Calculated properties

1. CmCdO2 [P4/mmm]: PBEsol+U (remark: doubtful: the cell and its end members may not have kept one structure) energy of mixing from CmO and CdO in the Fm-3m structure -51.18 meV/atom
2. cubic Cm3CdO4 [#221]: WC (remark: not the ground state; doubtful: it includes the strain energy of another functional's geometry) energy of mixing from CmO and CdO in the Fm-3m structure 34.52 meV/atom